DFT results

crystal, space group, system, functional, remark, result
P4̅m2 InAlP2 with Se at 6.8×10²⁰ cm⁻³ on 3.12% of P sites, -, "ordered alloy, neutral dopants in a periodic supercell, undoped r2SCAN lattice parameters, without SOC", TASK on r2SCAN geometries, the same calculation in HSE06 missed its lab check; the band edge that is followed isn't the host's outermost in this method, computed Eg(charged) − Eg(neutral) for the undoped host with as many extra electrons in jellium -0.033 eV
cubic Y2O3, Ia-3, "F on O's site next to Si on Y's site, charge -2, C1 symmetry", PBEsol at r2SCAN's lattice, the structure may be metastable in r2SCAN, mean separation of the defect's silicon atom from 2 neighbouring oxygen atoms 1.791 Å; mean separation of the defect's fluorine atom from 2 neighbouring yttrium atoms 2.203 Å